Calculated properties

P on the Ni site at the (111) twin boundary in MnP-type NiSi, one segregated atom for every 1.14 nm² of boundary by RPBE (remark: not checked against measurements) => segregation energy at the most stable site, relative to a substitutional site in bulk NiSi (negative = favorable segregation) -1.24 eV